{"compound": "Ga2NP (100) surface", "space_group": "No. 31", "system": "3.5 Å film", "method": "PW91", "remark": "doubtful: it includes the strain energy of another functional's geometry", "surface energy γ [J/m2]": 0.60}
{"compound": "AuTl2 (101) surface", "space_group": "No. 140", "system": "9.1 Å film", "method": "optB88-vdW", "remark": "doubtful: it includes the strain energy of another functional's geometry", "surface energy γ [J/m2]": 0.52}
{"compound": "CdZnTe2", "space_group": "P3m1", "system": "(11-20) surface, 13.3 Å film", "method": "r²SCAN", "surface energy γ [J/m2]": 0.22}
{"compound": "YAl2N3 (100) surface", "space_group": "No. 11", "system": "11.1 Å film", "method": "GGA-PBEsol", "surface energy γ [J/m2]": 2.92}
{"compound": "FeSe2", "space_group": "Pa-3", "system": "(001) surface, 11.4 Å film", "method": "GGA-PBE", "remark": "doubtful: it includes the strain energy of another functional's geometry", "surface energy γ [J/m2]": 1.06}
{"compound": "ordered Ga0.8Al0.2As (11-20) surface", "space_group": "No. 8", "system": "6.0 Å film", "method": "SevenNet-0+D3(BJ) (machine-learned potential)", "surface energy γ [J/m2]": 0.81}
{"compound": "ordered Hf0.5Zr0.5O2 (100) surface", "space_group": "No. 59", "system": "3.6 Å film", "method": "GGA-PBEsol", "surface energy γ [J/m2]": 0.99}
{"compound": "polar orthorhombic zirconium dioxide (010) surface", "system": "5.1 Å film", "experiment": "ZrO2 (monoclinic, P21/c): mean surface energy 1.9 J/m² (surface enthalpy, derived from calorimetric data)", "method": "r²SCAN", "surface energy γ [J/m2]": 1.72}
{"compound": "hafnium (Hf)", "space_group": "No. 225", "system": "(110) face, 18.7 Å film", "method": "CHGNet 0.3.0 (machine-learned potential)", "surface energy γ [J/m2]": 1.51}
{"compound": "L12 LaPd3", "space_group": "Pm-3m", "system": "(111) surface, 4.8 Å film", "method": "GGA-PBEsol", "surface energy γ [J/m2]": 1.23}
{"compound": "InPb (010) surface", "space_group": "No. 12", "system": "3.4 Å film", "method": "SevenNet-0 (machine-learned potential)", "surface energy γ [J/m2]": 0.34}
{"compound": "4H-copper (0001) surface", "space_group": "No. 194", "system": "4.2 Å film", "experiment": "Cu (Fm-3m): mean surface energy 1.65 J/m² (solid-vapour)", "method": "EAM (force field)", "surface energy γ [J/m2]": 1.18}
{"compound": "ordered YSc0.5Ga0.5N2 (010) surface", "space_group": "No. 8", "system": "8.1 Å film", "method": "rev-vdW-DF2", "remark": "doubtful: it includes the strain energy of another functional's geometry", "surface energy γ [J/m2]": 2.32}
{"compound": "calcium magnesium silicide (CaMgSi)", "space_group": "No. 62", "system": "(001) face, 12.4 Å film", "method": "LDA", "remark": "doubtful: it includes the strain energy of another functional's geometry", "surface energy γ [J/m2]": 1.00}
{"compound": "cadmium germanium nitride (CdGeN2)", "space_group": "No. 156", "system": "(11-20) face, 6.6 Å film", "method": "MACE-MPA-0 (machine-learned potential)", "surface energy γ [J/m2]": 0.70}
{"compound": "Li5AlO4", "space_group": "Pmmn", "system": "(010) surface, 12.8 Å film", "method": "r²SCAN", "surface energy γ [J/m2]": 1.15}
{"compound": "BaCuNiAs2", "space_group": "I-4m2", "system": "(100) surface, 8.4 Å film", "method": "GGA-PBE", "surface energy γ [J/m2]": 0.62}
{"compound": "Mg2Bi (010) surface", "space_group": "No. 38", "system": "7.1 Å film", "method": "r²SCAN", "remark": "doubtful: it includes the strain energy of another functional's geometry", "surface energy γ [J/m2]": 0.46}
{"compound": "tetragonal Cs2AgF4 (001) surface", "system": "22.2 Å film", "method": "GGA-PBE", "surface energy γ [J/m2]": 0.06}
{"compound": "YNbN2S (11-20) surface", "space_group": "No. 187", "system": "5.5 Å film", "method": "GGA-PBEsol", "surface energy γ [J/m2]": 1.03}
{"compound": "Sc2TiSiO7 (010) surface", "space_group": "No. 8", "system": "8.7 Å film", "method": "GGA-PBE", "remark": "doubtful: it includes the strain energy of another functional's geometry", "surface energy γ [J/m2]": 1.25}
{"compound": "Ga3As2Bi", "space_group": "I-4m2", "system": "(100) surface, 8.5 Å film", "method": "PBEsol+D3(BJ)", "remark": "doubtful: it includes the strain energy of another functional's geometry", "surface energy γ [J/m2]": 0.79}
{"compound": "4H hexagonal elemental silver (0001) surface", "system": "11.9 Å film", "experiment": "Ag (Fm-3m): mean surface energy 1.14 J/m²", "method": "GGA-PBE", "surface energy γ [J/m2]": 0.71}
{"compound": "YPbPS (110) surface", "space_group": "No. 123", "system": "5.8 Å film", "method": "PET-OMat-S (machine-learned potential)", "surface energy γ [J/m2]": 0.36}